At the r2SCAN level, La8RhAl2 [#71] shows a width of the hyperbolic frequency range of 0.00 eV and an interband ε2 averaged over 800–2500 nm of 51.
At the r2SCAN shifted to the HSE06 gap level, Cs3La2YO6 [#12] shows a refractive index in the long-wavelength limit of 1.91, an ion-clamped dielectric constant of 3.65, a n(589 nm) of 1.95, a Δn (long-wavelength limit) of 0.057, a birefringence at 589 nm of 0.060 and a νd of 36.
At the r2SCAN level, CaPdAgZn [R3m] shows a Pd–Zn nearest-neighbor distance of 2.58 Å, an Ag–Zn nearest-neighbor distance of 2.70 Å and a Ca–Pd nearest-neighbor distance of 2.97 Å.
According to r2SCAN, Hf4Ge2CN [P-3m1] has a shear modulus of 98.4 GPa, a Young's modulus of 248 GPa, a negative ratio of transverse to axial strain of 0.26, a density of 11.9 g/cm³, a K of 172 GPa and a universal anisotropy factor AU of 0.24.
According to r2SCAN+U, KMg4Mn6O15 [#229] has an elastic stiffness C11 of 220 GPa, an elastic stiffness C12 of 79.3 GPa and an elastic stiffness C44 of 88.2 GPa.
According to r2SCAN+U+rVV10, Na2HgMnI6 [#146] has a valence-band separation Ev1 − Ev2 within the VBM spin channel of 0.00 eV.
At the r2SCAN level, Ca6Pb2NH [#225] shows a density-of-states mass of conduction electrons of 0.47 m_e, an electron effective density of states (Nc) at room temperature of 8e+18 cm⁻³, an energy separation between the two lowest conduction bands of 0.00 eV, a hole mass of 0.30 m_e, an effective hole mass for density of states calculations of 1.9 m_e and a VB effective density of states at room temperature of 6.7e+19 cm⁻³.
At the r2SCAN+rVV10 level, RbKTe [#216] shows a mean atomic volume of 47.9 Å^3/atom.
At the r2SCAN+rVV10 level, C12H12AuClF6N3P [#2] shows a F 2p PDOS per atom integrated over occupied states of 5.6 and a barycentre of the filled part of the F 2p band referenced to the valence band edge Ev of -4.90 eV.
At the r2SCAN+rVV10 level, C16H16ClNO3 [P21] shows a heat of formation of -0.15 eV per atom.
According to r2SCAN, NaCuSe2 [#58] has a hole effective mass along [100] of 1.4 m_e, a hole effective mass along [010] of 1.8 m_e and a hole effective mass along the c axis of 1.9 m_e.
At the r2SCAN level, BaSn2F6 [#15] shows a mean Ba Bader volume of 24.4 Å³, a mean Sn Bader volume of 25.6 Å³ and a mean F Bader volume of 14.9 Å³.
At the r2SCAN level, montebrasite (LiAl(PO4)(OH)) shows an unsigned quadrupole coupling constant (QCC) of H of 0.254 MHz, a H NQR frequency ν_NQR (highest line) of 0.195 MHz, a principal EFG component Vzz at the P site of -0.88 ×10²¹ V/m² and an EFG asymmetry parameter η at the P site of 0.10.
At the r2SCAN level, the 193Ir Mössbauer spectrum of Sr2ZrIrO6 [Fm-3m] shows an Ir Mössbauer isomer shift with respect to iridium metal of -0.95 mm/s and a ΔEQ(Ir) of 0.00 mm/s.
According to r2SCAN, Heusler LiAg2Sn [#225] has a R at λ = 450 nm of 52 %, a R at λ = 550 nm of 39 %, a R at λ = 633 nm of 20 % and a R at λ = 650 nm of 21 %.
At the r2SCAN+U level, NiV2O6 [#15] shows a VB effective density of states at room temperature of 1.9e+20 cm⁻³, a valence-band separation Ev1 − Ev2 within the VBM spin channel of 0.02 eV and a separation of the valence-band edges of the two spin channels of 0.09 eV.
At the r2SCAN level, Ba2AgZnSn2 [#187] shows a R at λ = 450 nm of 27 %, a R at λ = 550 nm of 49 %, a R at λ = 633 nm of 51 % and a R at λ = 650 nm of 50 %.
According to r2SCAN, Ti5AgSn3 [#193] has a Sn 5p PDOS per atom integrated over occupied states of 3.2 and a Sn 5p-band center vs. EF (occupied states) of -2.90 eV.
According to r2SCAN+rVV10, C14H10N2O2 [#2] has a mean C Bader volume of 9.4 Å³, a mean H Bader volume of 6.8 Å³, a mean O Bader volume of 15.5 Å³ and a mean N Bader volume of 17.1 Å³.
According to r2SCAN, YMgGa4 [#187] (remark: metallic, and in good metals electrons carry most of the heat) has a ratio of bulk modulus to shear modulus of 2.25, a longitudinal sound velocity of 4.37 km/s, a shear sound velocity of 2.31 km/s, an average acoustic velocity of 2.58 km/s, a θ_Debye of 288 K and a minimum lattice thermal conductivity of 0.70 W m-1 K-1.
At the r2SCAN level, Sc3NiPd2Sn3 [#189] (remark: metallic, and in good metals electrons carry most of the heat) shows a ratio of bulk modulus to shear modulus of 1.97, a longitudinal sound velocity of 5.06 km/s, a shear sound velocity of 2.78 km/s, an average acoustic velocity of 3.10 km/s, a θ_Debye of 348 K and a minimum lattice thermal conductivity of 0.84 W m-1 K-1.
At the r2SCAN level, Mg3Zn2In [#65] shows an average Mg Bader charge of 1.52 e, an average Zn Bader charge of -1.52 e and an average In Bader charge of -1.52 e.
According to r2SCAN, Ni5Zn2AlB2 [#127] has a real permittivity ε′ at 633 nm of -5.1 and an imaginary dielectric function ε2(633 nm) of 13.
According to r2SCAN, V2Mo3Cr4 [P-3m1] has a V–Cr nearest-neighbor distance of 2.55 Å and a Mo–Cr nearest-neighbor distance of 2.58 Å.